r²SCAN+rVV10 run on MeOH adsorbed on a free monolayer of MoS2, coverage 0.72 per nm², intact (remark: not checked against measurements) finished: adsorption energy, defined as E(adsorbate/surface) − E(surface) − E(free adsorbate) = -0.24 eV
r2SCAN meta-GGA run on 4H-SiC, S_C–O_i center, 4H polytype, charge 0, Cs symmetry, atom: the defect's O, with 3 Si as neighbours (remark: the structure may be metastable in r2SCAN) finished: Einstein wavenumber ν̃_E in the stiffest direction with the remaining atoms held fixed = 772 cm-1, middle principal Einstein frequency of the atom with the rest of the lattice held fixed = 686 cm-1, single-atom vibrational frequency in the softest direction with all other atoms frozen = 446 cm-1